Task: estimate the DFT-LDA result for 3R-niobium disulfide (at 2 gigapascals).
Answer: N(E) within ~0.2 eV of E_F 0.856 states/eV per atom and average v_F 2.664 10⁵ m/s

Q: What does GGA-PBEsol give for Ba2GeS3 (space group C2/c)?
A: The electron effective mass m* is 0.58 m0.

Task: estimate the PET-OMat-S (machine-learned potential) result for Zn6MgSe5Te2 (space group R3m).
Answer: average volume per atom 25.8 A^3/atom

Task: estimate the OFR2 result for VCo (space group Pm-3m) (uniaxially strained by +1% along [110]).
Answer: N(E) within ~0.2 eV of E_F 0.717 states/eV per atom, average v_F 2.806 10⁵ m/s, spin polarisation of the electronic states near the Fermi level 71.69 %, maximum spin magnetic moment on a single atom 1.306 Bohr magnetons, ΔE vs. the undeformed cell 0.817 meV per atom and tension-positive uniaxial stress 2.525 GPa

Q: What does GGA-PBEsol give for Zn2Sn3Te5 (space group R-3m) (in the Pb3Zn2Te5 lattice)?
A: The N(E) within ~0.2 eV of E_F is 0.188 states/eV per atom.

Task: estimate the GGA-PBEsol result for Ca3Mg2Cu2P4 (space group P-3m1) (remark: without LO-TO splitting).
Answer: highest phonon wavenumber at q = 0 (without LO–TO splitting) 363 cm⁻¹

Q: What does DFT-LDA give for CrAl3 (space group I4/mmm)?
A: The average volume per atom is 13.7 A^3/atom.

Q: What does GGA-PBEsol give for Li2SnF6 (space group P321) (+2% biaxial strain in the (10-10) plane)?
A: The average volume per atom is 11.8 A^3/atom.

Task: estimate the revTPSS result for cobalt sulfarsenide (space group Pmn21) (initial structure: P21).
Answer: N(E) within ~0.2 eV of E_F 0.069 states/eV per atom

Q: What does GFN1-xTB (tight binding) give for SnPb2Si13 (space group P-42m) (+2.4% biaxial strain in the (001) plane)?
A: The ΔE vs. the undeformed cell is 8.379 meV per atom and the average in-plane normal stress (+ tensile, − compressive) is 2.213 GPa.

Task: estimate the PET-MAD-S 1.6+D3(BJ) (machine-learned potential) result for C4H4N8 (space group P21/c) (remark: without LO-TO splitting).
Answer: highest phonon wavenumber at q = 0 (without LO–TO splitting) 3320 cm⁻¹

Task: estimate the DFT-LDA result for RhSn2 (space group Cmce) (+1% biaxial strain in the (010) plane).
Answer: N(E) within ~0.4 eV of E_F 0.392 states/eV per atom

Q: What does DFT-LDA give for Cd2SnCaO4 (space group P1) (remark: doubtful: it includes the strain energy of another functional's geometry)?
A: The energy relative to the Pmm2 ordering is -13.41 meV per atom.

Task: estimate the r2SCAN+rVV10 result for V2WS6 (space group C2/m).
Answer: heat of formation -0.95 eV per atom

Q: What does LDA (VWN) give for Hg4PbS5 (space group I4/mmm)?
A: The N(E) within ~0.2 eV of E_F is 0.358 states/eV per atom.

Task: estimate the HSE result for NbHfLaO6 (space group P312).
Answer: theoretical direct gap E_g,dir 5.508 eV

Q: What does HISS give for Mo3Fe (space group Pm-3n) (on the lattice of V3Fe)?
A: The K_0 is 564 GPa.

Q: What does r²SCAN give for GeSi3 (space group P-4m2)?
A: The crystallographic density D_x is 3.147 g cm⁻³, the mean nearest-neighbour distance is 2.370 Å, the lattice constant a is 3.883 Å, the unit-cell edge length c is 5.490 Å and the average nearest-neighbor distance at the 4-coordinate Ge site is 2.394 Å.

Task: estimate the r²SCAN result for Be2KBO3F2 (space group R32) (initial structure: C2).
Answer: crystallographic density D_x 2.448 g cm⁻³, mean nearest-neighbour distance 1.591 Å, lattice constant a 4.431 Å, unit-cell edge length c 18.43 Å and minimum pair distance r_min around Be sites 1.523 Å
In the lab, Be2KBO3F2 (R32) shows a density of 2.4 g/cm³ (single crystal) and a = 4.427, c = 18.744 Å.

Task: estimate the r²SCAN result for Ge7Si (space group P-4m2) (-1% uniaxial strain along [100]).
Answer: unit-cell edge length c 11.28 Å, crystallographic density D_x 5.002 g cm⁻³, mean nearest-neighbour distance 2.429 Å, minimum first-shell distance around Si 2.405 Å, maximum distance from Si to its first-shell neighbors 2.414 Å and mean transverse strain ε_trans 0.194 %

Task: estimate the SCAN result for Cu4Al3 (space group I4/mmm).
Answer: N(E) within ~0.2 eV of E_F 0.183 states/eV per atom

Task: estimate the GGA-PBEsol result for NiPd2Sc (space group P4/mmm) ((001)-layered antiferromagnetic order).
Answer: magnetic moment 0.00 μ_B/atom

Q: What does r²SCAN give for Ti7Te (space group Fm-3m) (at 3 GPa)?
A: The average volume per atom is 17.0 A^3/atom.

Q: What does DFT-LDA give for Al2Cu3Rh2Nb (space group P3m1) (remark: doubtful: it includes the strain energy of another functional's geometry)?
A: The heat of formation is -0.24 eV per atom.